DFT results

Within r2SCAN+rVV10, a surface O atom (bonded to H and Ga; accepting an H bond from O, donating an H bond to Cl; 0.1 Å below the adsorbate-free surface's top heavy atom) beside the adsorbed product of the step O-H* + Si2Cl6 → O-Si(SiCl3)Cl2* + HCl (SiCl3 = trichlorosilyl) on (0001) face of GaN with three quarters of its outermost gallium atoms bound to OH and the remainder to H₂O (θ = 0.95 nm⁻²) (remark: the slab has an unscreened polarization field; the surface is metastable, as it has a lower form; the product may have lower forms) is found to have a bond distance R(O–H) of 0.96 angstrom, a bond distance R(O–Ga) of 1.84 angstrom, a hydrogen-bond distance from the donated H to the Cl acceptor of 2.38 angstrom and a H···A hydrogen-bond length (accepted from O) of 1.68 angstrom.
Within r2SCAN+rVV10, an O atom (in OH; bonded to H, and to 3 W of the surface) of the adsorbed product of the step H2O → OH* + H* (H2O dissociates at a bond to H) on W(110) surface with a 1/2 ML (2×1) oxygen overlayer in threefold sites (θ = 0.88 nm⁻²) (remark: the product may have lower forms) is found to have a bond distance R(O–H) of 0.97 angstrom, a shortest O–W_surf bond distance of 2.09 angstrom, a maximum bond length r_max(O–W_surf) of 2.27 angstrom and a z − z(top heavy atom of the adsorbate-free surface) of 0.3 angstrom.
Within r2SCAN+rVV10, a surface O atom (bonded to H and 3 La, and to Zr of the adsorbate; donating an H bond to O; 0.1 Å below the adsorbate-free surface's top heavy atom) beside the adsorbed product of the step O-Zr(NMe2)3* + H2O → O-Zr(NMe2)2(OH)* + HNMe2 (earlier: Zr(NMe2)4 binds at O-H and loses NMe2 as HNMe2) on (0001)-oriented hexagonal La₂O₃ with a hydroxylated surface carrying 10.0 OH sites per nm² (θ = 0.83 nm⁻²) (remark: one of several forms of this termination; the surface is metastable, as it has a lower form; the product may have lower forms) is found to have a bond distance R(O–H) of 0.97 angstrom, a length of the shortest oxygen–lanthanum bond of 2.69 angstrom, a max. O-La bond distance of 3.02 angstrom, an O–Zr bond length to the adsorbate of 2.39 angstrom and a hydrogen-bond distance from the donated H to the O acceptor of 1.97 angstrom.